Simulation summary

We ran r²SCAN on VPd3 [Pm-3m] (+4.5% uniaxial strain along [001], other dimensions held) (remark: doubtful: the cells may be in different spin or electronic states, so their differences needn't come from the stated change) and found that its density of states within about 0.2 eV of the Fermi energy is 1.129 states/eV per atom, its average electron speed at the Fermi level is 2.427 10⁵ m/s, its spin polarisation near the Fermi level is 73.21 %, its largest atomic spin magnetic moment is 1.754 Bohr magnetons, its E_strained − E_unstrained is 18.76 meV per atom and its uniaxial stress (+ tensile, − compressive) is 9.693 GPa. We ran HSE on Sr₃C [#67] and found that its density of states within about 0.2 eV of the Fermi energy is 0.721 states/eV per atom. When PdAg₂Sr [#63] is calculated with GGA-PBEsol, the density of states within about 0.2 eV of the Fermi energy is 0.331 states/eV per atom. When hcp Ta [#194] is calculated with GGA-PBEsol, the density of states within about 0.2 eV of the Fermi energy is 1.236 states/eV per atom and the average electron speed at the Fermi level is 5.178 10⁵ m/s. When ZnLuGe [#194] (fixed LaZnGe cell) is calculated with GGA-PBEsol, the density of states within about 0.2 eV of the Fermi energy is 0.434 states/eV per atom, the G_H is 30.67 GPa, the Hill-averaged Young's modulus is 72.75 GPa, the elastic stiffness constant C11 is 110.6 GPa, the elastic stiffness constant C12 is 42.59 GPa and the elastic stiffness constant C13 is -0.25 GPa. When NiCo₂Nb₃Si₃ [#156] (+2% strain along [0001], no Poisson relaxation) is calculated with r²SCAN, the density of states within about 0.2 eV of the Fermi energy is 0.338 states/eV per atom, the E_strained − E_unstrained is 4.505 meV per atom and the uniaxial stress (+ tensile, − compressive) is 5.145 GPa. We ran r2SCAN+D4 on Ga₃PAs₂ [#71] (fixed In₃PAs₂ cell) and found that its density of states within about 0.2 eV of the Fermi energy is 0.601 states/eV per atom. When FeTiSi₂ [#225] (fixed MnFeSi₂ cell) is calculated with GGA-PBEsol, the density of states within about 0.2 eV of the Fermi energy is 0.851 states/eV per atom, the average electron speed at the Fermi level is 2.781 10⁵ m/s, the spin polarisation near the Fermi level is 62.36 %, the G_H is 25.18 GPa, the elastic stiffness constant C11 is 355.5 GPa and the elastic stiffness constant C12 is 330.2 GPa.